clean copper (111) surface, ordered monolayer of the carboxylic acid C12H22O2 (R-COOH → RCOO* + ½ H2, R = undec-10-enyl), grafting density 5.21 molecules/nm², 2 per simulation cell by optB88-vdW on rev-vdW-DF2 geometries (remark: this kind of calculation missed its lab check; such changes were mostly too negative; noisy by about 0.05 eV) → overlayer-induced change in work function ΔW -0.56 eV
hydroxylated α-Al2O3(0001), with 15.3 bridging OH per nm², ordered monolayer of the aminosilane C14H16F17NSi (O-H* + R-SiMe2(NMe2) → O-SiMe2R* + HNMe2, R = 1H,1H,2H,2H-perfluorodecyl), 3.41 molecules per nm², 2 per cell by rev-vdW-DF2 (remark: this kind of calculation missed its lab check; such changes were mostly too negative) → work function shift relative to the uncoated surface, from the vacuum potential step in the absence of band bending 2.33 eV